First-principles data

Calculations on PtCuAl (P3m1) with PET-OMat-S (machine-learned potential) yield a shear modulus (Hill average) of 48.48 GPa, a Young's modulus (Hill average) of 130.7 GPa, an elastic constant C11 of 192.9 GPa, an elastic constant C12 of 110.0 GPa, an elastic constant C13 of 108.8 GPa and an elastic constant C33 of 265.1 GPa.